When SrCa3O4 [Pm-3m] is calculated with rSCAN (remark: doubtful: it includes the strain energy of another functional's geometry), the energy of mixing from SrO and CaO in the Fm-3m structure is 46.43 meV/atom.